Computed values

Crystal & Symmetry & Case & Functional & Remark & Substitution energy [eV] \\
\hline
1T-niobium(IV) sulfide & P3̄m1, trigonal & Li replacing Nb (Li_{Nb}), 1/9 substitution & PET-OMat-S (machine-learned potential) & doubtful: it includes the strain energy of another functional's geometry & 1.5 \\
InAu₂Ni & P4/mmm, tetragonal & Pt replacing Au (Pt_{Au}), 1/16 substitution & r²SCAN+rVV10 & - & -0.6 \\
In₂Cu₂PdPtZr₂ & P4̄m2, tetragonal & Ni replacing Cu (Ni_{Cu}) (site 1 of 2), 1/8 substitution & HSE06 & - & 0.0 \\
tistarite (dititanium trioxide) & - & Y replacing Ti (Y_{Ti}), 1/16 substitution & SevenNet-0 (machine-learned potential) & - & -0.9 \\